tetragonal AgPd5InSb (space group I4mm, #107) was studied in r2SCAN+SOC (remark: doubtful: it includes the strain energy of another functional's geometry), where its energy relative to the composition-weighted average of Ag6InSb and Pd6InSb in their I4/mmm forms equals -50.78 meV per atom.
Within DFT (r2SCAN), orthorhombic Ag4Pd2InSb (space group Immm, #71) (remark: doubtful: the cell and its end members may not have kept one structure) is found to have an energy relative to the composition-weighted average of Ag6InSb and Pd6InSb in their I4/mmm forms of -32.98 meV per atom.